gaseous SnF2Cl2, name: dichlorodifluorotin / ωB97X-D3(BJ) / Hirshfeld charge on Sn 0.75 e / Hirshfeld partial charge on each fluorine atom -0.26 e / Hirshfeld partial charge on each chlorine atom -0.11 e
2D GeSe (monolayer, SnS prototype), biaxially strained by -2%, initialized in a polar state and then relaxed / r2SCAN meta-GGA (remark: not checked against measurements) / lattice parameter in the armchair direction 4.658 Å / lattice parameter (zigzag) 3.678 Å / height difference h between the uppermost and lowermost atomic planes 2.61 Å / polar metal displacement (armchair direction) 0.588 Å / armchair-direction 2D stress (positive in tension) -0.78 N/m / stress along the zig-zag direction (2D, positive for tension) -1.45 N/m
an adatom of F on free-standing monolayer 1T-HfS2 / rev-vdW-DF2 (remark: depends on the cell's size; the same atoms are lower as another defect; one charge is never the lowest in HSE06 (negative U); such values missed their lab check) / (+1/0) defect level above the top of the valence band -0.51 eV / (+1/0) defect level below the bottom of the conduction band 1.73 eV / ε(+1/0) vs. vacuum -7.03 eV
gas-phase dissociative ionization e⁻ + Mo(C4H6)(CO) → Mo(CO)⁺ + 1,3-C4H6 + 2 e⁻, ligand: butadiene / CCSD(T)//ωB97X-D3(BJ) (remark: not checked against measurements; a large triples correction) / thermodynamic threshold energy at 0 K 9.32 eV